Task: estimate the r²SCAN+U result for monoclinic CuNiV4O12 (copper nickel vanadium oxide) (space group C2).
Answer: hole effective density of states (Nv) at 300 K 6.2e+20 cm^-3, splitting between the top valence band and the next same-spin band 0.49 eV and separation of the valence-band edges of the two spin channels 0.43 eV

Task: estimate the r²SCAN+U result for monoclinic RaU(PO4)2 (space group C2/c).
Answer: hole effective density of states (Nv) at 300 K 6.8e+20 cm^-3, splitting between the top valence band and the next same-spin band 0.00 eV and separation of the valence-band edges of the two spin channels 1.62 eV

Task: estimate the r²SCAN+rVV10 result for C6H6Br2Cl2CuN4 (space group P21/c).
Answer: hole effective density of states (Nv) at 300 K 2e+20 cm^-3, splitting between the top valence band and the next same-spin band 0.00 eV and separation of the valence-band edges of the two spin channels 0.18 eV

Task: estimate the r²SCAN+U result for rhombohedral Sr4NiRe2O12 (strontium nickel rhenium oxide) (space group R-3m).
Answer: hole effective density of states (Nv) at 300 K 8e+20 cm^-3, splitting between the top valence band and the next same-spin band 0.00 eV and separation of the valence-band edges of the two spin channels 0.08 eV